DFT results

Mo3NiRh4 (I4/mmm) by DFT (r2SCAN) → absorption of a small sphere in water (400 to 700 nm) 6.8 μm²/μm³, absorption of a small sphere in water (700 to 1350 nm) 2.4 μm²/μm³
La2YAu3 (Cmmm) by DFT (r2SCAN) → absorption of a small sphere in water (400 to 700 nm) 32 μm²/μm³, absorption of a small sphere in water (700 to 1350 nm) 6.5 μm²/μm³
NiCu8Au2 (C2/m) by DFT (r2SCAN) → absorption of a small sphere in water (400 to 700 nm) 23 μm²/μm³, absorption of a small sphere in water (700 to 1350 nm) 3.5 μm²/μm³
TbNiGa4 (Cmcm) by DFT (r2SCAN) → absorption of a small sphere in water (400 to 700 nm) 12 μm²/μm³, absorption of a small sphere in water (700 to 1350 nm) 4.1 μm²/μm³